Simulation summary

With DFT-PBEsol, we obtain for a sheet of VSnSe4 (+0.5% uniaxial strain in its plane, at right angles to a shortest lattice vector) (remark: doubtful) a net moment of 0.13 μB per atom. With PBE+D3(BJ), we obtain for PVSe4 (P-6m2) a net moment of 0.15 μB per atom.